Simulation summary

Crystal  Functional  Remark  Result
HfTe₃ (001)/monoclinic Ga₂O₃ (100) junction  r2SCAN+rVV10  this method failed a lab check: work of separation  work of separation 0.37 J/m²
PbSe (100)/GaS (0001) junction  r2SCAN+rVV10  -  work of separation 0.32 J/m²; shortest distance across 3.56 Å; interface dipole 0.07 eV
F-43m CuCl(100) on P42/nmc HfO2(100)  r2SCAN+rVV10  -  work of separation 0.83 J/m²; shortest distance across 1.89 Å; interface dipole 2.06 eV
TiW (111) [bcc (111)]/BaAl₂O₄ (0001) junction  r2SCAN+rVV10  this method failed a lab check: work of separation  work of separation 2.65 J/m²
Fm-3m TaC(100) on Im-3m Li(100)  r2SCAN+rVV10  -  work of separation 1.74 J/m²; shortest distance across 2.05 Å; contact potential 0.46 eV
AlTaO₄ (010)/K₂O (110) junction  r2SCAN+rVV10  -  work of separation 1.63 J/m²; shortest distance across 1.82 Å; interface dipole 4.04 eV
CrO₂ (100)/SrAg₅ (10-10) junction  r2SCAN+rVV10  -  work of separation 2.76 J/m²; shortest distance across 2.32 Å; contact potential 3.49 eV
PrHg (100)/ZnIn₂Se₄ (100) junction  r2SCAN+rVV10  this method failed a lab check: work of separation  work of separation 2.22 J/m²